Simulation summary

Crystal & Symmetry & Case & Theory & Remark & Result \\
\hline
amorphous In-Ga-Zn oxide (In:Ga:Zn = 4:2:3) & - & In atom (bonded to 5 O; 2.71 Å from the defect) at interstitial H (charge -1; as a hydroxyl; nearest metals In at 2.6 Å, In at 2.7 Å, In at 3.0 Å, Zn at 3.0 Å and In at 3.2 Å) & r2SCAN & such values missed their lab check, which had only other elements; a learned potential made the glass; metals trap two of the electrons, and in HSE06 such forms are almost never as stable as charge +1 & indium-115 quadrupolar coupling C_Q 266 MHz; quadrupolar asymmetry 0.23 \\
amorphous In-Ga oxide (In:Ga = 1:1) & - & O atom (bonded to 1 In and 2 Ga; 2.78 Å from the defect) at an O vacancy (charge +2; the missing O was bonded to 1 In and 2 Ga; nearest metals Ga at 1.7 Å, Ga at 1.8 Å, In at 2.1 Å, Ga at 3.0 Å and Ga at 3.2 Å) & LAK on r²SCAN geometries & such values missed their lab check; a learned potential made the glass & ¹⁷O C_Q 4.48 MHz \\
InMe3 adsorbed on Si(100)-(2×1), with one NH2 and one H on each dimer, and every NH2 on the same side of the row & - & coverage 0.85 per nm², intact & rev-vdW-DF2//r²SCAN+rVV10 & not checked against measurements & electronic adsorption energy ΔE$_{ads}$, exothermic negative -0.82 eV \\
w-Al$_{0.667}$Mg$_{0.167}$Ti$_{0.167}$N with a 180° domain wall on (11$\bar{2}$0) & - & armchair domain wall, single random-alloy snapshot (240 sites) & r²SCAN on r²SCAN+rVV10 geometries & not checked against measurements & domain wall formation energy (DWE) 243 mJ/m²; average Peierls-type barrier for one-step motion of a flat domain wall 162 mJ/m² \\
F on O's site in amorphous In-Ga oxide (In:Ga = 1:5) & - & at an O site originally bonded to Ga at 1.84 Å, Ga at 1.90 Å, Ga at 1.98 Å, Fermi level at the conduction band minimum, against ½F2 and ½O2 & DD-PBE0 & a learned potential made the glass; not checked against measurements; one site in one model & energy of formation for charge state +1 0.32 eV; energy of formation for charge state -1 0.94 eV \\
Al(CH3)2ClI adsorbed on Al-terminated θ-CuAl2(001) & - & - & optB88-vdW//rev-vdW-DF2 & the same calculation in rev-vdW-DF2 missed its lab check & E$_{form}$ (ref. Al(s), CH$_4$(g), HCl(g), HI(g), H$_2$(g)) -3.16 eV \\
gas-phase reaction Zr(OH)2 → Zr(OH) + OH & - & - & a collision-limit estimate on CCSD(T)//PBE0-D3(BJ) & not checked against measurements; a ground state's spin is unsure & log10 of the upper-bound first-order rate constant (s⁻¹) in the high-pressure limit at 200 °C -40.8; log10 of the upper-bound first-order rate constant (s⁻¹) in the high-pressure limit at 300 °C -30.6; log10 of the upper-bound first-order rate constant (s⁻¹) in the high-pressure limit at 400 °C -23.5 \\
hcp Re (11$\bar{2}$4)[1$\bar{1}$00] symmetric tilt grain boundary & - & - & PBEsol & not checked against measurements & separation work 5.91 J m⁻² \\
aqueous cleavage of the Si-Si bond of SiH(OH)-SiH2 in the ring SiH(OH)(SiH2)4 (a cluster model of amorphous silicon) by F⁻ & - & 1 M etchant, 3 more waters treated explicitly, associative channel & r²SCAN-D4/SMD//B3LYP-D4 & this method missed its lab check & ΔG(separated reactants → product complex) at 25 °C -63.9 kJ mol⁻¹ \\
m-HfO$_2$($\bar{1}$11) chlorinated to 9.2 Cl per nm² & - & reaction Hf* + 4 Cl* + 2 HBr(g) → Hf vacancy + HfCl2Br2(g) + 2 HCl(g) at a top Hf atom (originally bonded to 4 O and 3 Cl), 1.31 nm² surface cell & HSE06-D3(BJ)//r²SCAN+rVV10 & r2SCAN+rVV10 missed its lab check on which materials etch; includes the strain of a crowded layer; may include a rearrangement of the surface & net reaction energy per atom removed 1.84 eV \\
the gas-phase dissociation MoCp2Me⁺ → MoCpMe + Cp⁺ & - & - & ωB97M-V//ωB97X-D3(BJ) & not checked against measurements; a ground state's spin is unsure & D(0 K) 6.66 eV \\
gas-phase electron-impact dissociative ionization e + SnCl$_2$(OH)$_2$ → SnCl(OH)$_2$⁺ + Cl + 2e & - & - & PBE0-D3(BJ)//ωB97X-D3(BJ) & not checked against measurements & 0 K thermochemical threshold energy 11.89 eV \\
W(CH3)3(CH) adsorbed on W(110) & - & - & r²SCAN+rVV10//rev-vdW-DF2 & the same calculation in rev-vdW-DF2 missed its lab check & formation energy with W(s), CH$_4$(g) and H$_2$(g) as reference states 1.51 eV \\
amorphous oxide with a metal composition of In:Ga:Zn = 2:3:1 & - & Zn atom (bonded to 4 O at 1.92 to 2.24 Å), pristine, quenched model 2 & HSE06 on r²SCAN geometries & such values missed their lab check; a learned potential made the glass & C_Q (e²qQ/h) of ⁶⁷Zn 29.3 MHz \\
CoSi & P213 & (110) surface, outer planes as cut: Co/CoSi/Si/Si at depths of 0.0/0.7/1.2/1.6 Å & rev-vdW-DF2 & not checked against measurements & surface energy 2.76 J m⁻² \\
Nb & Im$\bar{3}$m, cubic & Ru$_{\mathrm{i}}$ & r2SCAN & - & Bader charge on Ru -1.53 e; magnetic moment on the Ru atom 0.0 μB; trace of the relaxation volume tensor 22.9 Å³; closest Ru-Nb contact 2.32 Å \\
HBr adsorbed on the (110) facet of Al$_3$Ti with Al as the terminating layer & - & - & detailed balance with unit sticking on r²SCAN+rVV10//rev-vdW-DF2 & the same calculation in rev-vdW-DF2 missed its lab check on binding energies & log10 k$_{des}$ (s⁻¹) at 200 °C 11.7; log10 k$_{des}$ (s⁻¹) at 300 °C 12.1; log10 k$_{des}$ (s⁻¹) at 400 °C 12.3 \\
interstitial O in amorphous In-Ga-Zn oxide (In:Ga:Zn = 1:4:1) & - & at a site where it rests at charge 0 as a peroxide ion, with O bonded to Ga at 1.95 Å, Ga at 2.09 Å, and O bonded to Ga at 1.92 Å, Ga at 1.96 Å, Fermi level at the conduction band minimum, against ½O2 & HISS & a learned potential made the glass; not checked against measurements, and a related check on crystals missed; a single hole may be bound too weakly; one site in one model & energy of formation for charge state -1 -0.65 eV \\
wurtzite-type AlN with indium substituted on 12.5% and gadolinium on 12.5% of the cation sites & - & fully relaxed, single Al$_{36}$In$_6$Gd$_6$N$_{48}$ SQS & r²SCAN+rVV10 & - & average Born effective charge of Al perpendicular to the c axis 2.60 e; mean Z*$_∥$(Al), parallel to c 2.71 e; average Born effective charge of Gd perpendicular to the c axis 3.19 e; mean Z*$_∥$(Gd), parallel to c 3.31 e; average Born effective charge of In perpendicular to the c axis 2.70 e; mean Z*$_∥$(In), parallel to c 3.04 e \\
4H-SiC & - & B$_{\mathrm{C}}$-O$_{\mathrm{i}}$ associate, 4H polytype, charge +1, on the C site with 4 Si at 1.89 Å, atom: Si with 1 O at 1.76 Å and 3 C at 1.83 to 1.87 Å, 1.8 Å from the defect & HSE06 ΔSCF on r²SCAN geometries & such values missed their lab check; the frozen core may make Si's shifts 10 to 20% too large & Si 2p binding energy shift with respect to the corresponding site in the pristine bulk 1.44 eV; Si 2p XPS chemical shift vs. the mean of all silicon sites in the defect-free crystal 1.42 eV \\
single copper adatom on Mo(110) whose surface layer is a quarter Co & - & - & transition-state theory on PBEsol & not checked against measurements; the added element's arrangement is assumed; the prefactor is assumed, and may be tenfold off & exchange rate per path with a surface atom at 25 °C 4.2e-08 s⁻¹; exchange rate per path with a surface atom at 100 °C 0.00041 s⁻¹; exchange rate per path with a surface atom at 250 °C 14 s⁻¹; exchange rate per path with a surface atom at 400 °C 4600 s⁻¹ \\
amorphous SiO$_2$ with 4.1×10¹⁴ OH/cm² & - & reaction O-[C4H12NSi]* + Hf(OiPr)4 → O-Hf(OiPr)3* + [C4H12NSi]OiPr (Hf(OiPr)4 = tetraisopropoxohafnium) at a full inhibitor layer of bis(dimethylamino)dimethylsilane (bound by SiMe2(NMe2)2 + H* → SiC4H12N* + C2H7N; 2.1 per nm²), 1.45 nm² supercell & r²SCAN+rVV10 & not checked against measurements; one patch of a glass that a learned potential made; the slab has a lower form & reaction energy from the separated reactants to the adsorbed products 0.04 eV; overall reaction energy, separated reactants to separated products -0.40 eV \\
O vacancy next to 2 substitutional N on 2 neighboring O sites, near the interface of amorphous HfO$_2$ on amorphous In$_3$GaZn$_2$O$_8$ & - & 0.5 Å into the a-In$_3$GaZn$_2$O$_8$ from interface 1 & HSE06 & one site in one model; this method missed its lab check & isotropic part of the 67Zn hyperfine tensor at the atom with the largest spin, charge state -1 282.7 MHz \\
dissociative attachment of a free electron to LaBr$_2$ (gas phase, products LaBr⁻ and Br) & - & - & r²SCAN-D4//ωB97X-D3(BJ) & not checked against measurements & 0 K thermochemical threshold energy 3.66 eV \\